Simulation summary

With LAK, we obtain for Si (silicon) (Ia-3) ([001]–[110] shear strain: +3.6%) an energy relative to the unstrained cell of 5.821 meV/atom and a shear stress of 2.820 GPa.
With PBEsol, we obtain for monoclinic hafnium oxide (P2₁/c) ([100]–[010] shear strain: +4.5%) an energy relative to the unstrained cell of 10.12 meV/atom and a shear stress of 6.277 GPa.
Calculations on zinc-blende AlAs (F-43m) (+1.5% biaxial strain in the (001) plane, other dimensions held) with GFN1-xTB (tight binding) yield an energy relative to the unstrained cell of 4.174 meV/atom and a mean in-plane stress, positive in tension of 1.990 GPa.
With r2SCAN, we obtain for Cd₂Hg₃Te₅ (R3m) (-2% isotropic strain within the (0001) plane) an energy relative to the unstrained cell of 6.549 meV/atom and a mean in-plane stress, positive in tension of -1.505 GPa.
Calculations on In₂SnS (I-42d) (+1.5% isotropic strain within the (001) plane) with LDA yield an energy relative to the unstrained cell of 1.884 meV/atom and a mean in-plane stress, positive in tension of 0.725 GPa.
With SevenNet-0 (machine-learned potential), we obtain for Cu3Au-type TiIr₃ (-1% isotropic strain within the (001) plane) an energy relative to the unstrained cell of 2.230 meV/atom and a mean in-plane stress, positive in tension of -2.504 GPa.
Calculations on B₂Al₄AsSb₅ (P3m1) ([0001]–[1-100] shear strain: +2.25%) with PBEsol yield an energy relative to the unstrained cell of 1.186 meV/atom and a shear stress of 0.688 GPa.
With PBEsol, we obtain for KInC2O6 (R-3) (+1.6% biaxial strain in the (0001) plane, other dimensions held) an energy relative to the unstrained cell of 3.261 meV/atom and a mean in-plane stress, positive in tension of 2.397 GPa.
With PET-OMAD-S (machine-learned potential), we obtain for Ga₃AlSb₄ (Amm2) (uniaxial [001] strain of +1.2%) an energy relative to the unstrained cell of 0.648 meV/atom and a uniaxial stress, positive in tension of 0.597 GPa.
Calculations on CaF2-type nickel disilicide (-2.25% isotropic strain within the (110) plane) with GFN1-xTB (tight binding) yield an energy relative to the unstrained cell of 3.719 meV/atom and a mean in-plane stress, positive in tension of -1.407 GPa.
With CHGNet 0.3.0 (machine-learned potential), we obtain for CaF2-type cobalt disilicide (uniaxial [111] strain of -1%) an energy relative to the unstrained cell of 0.368 meV/atom and a uniaxial stress, positive in tension of -0.688 GPa.
Calculations on MgTl2SiTe4 (I-42m) (+3% uniaxial strain along [100]) with PBEsol yield an energy relative to the unstrained cell of 2.165 meV/atom and a uniaxial stress, positive in tension of 0.750 GPa.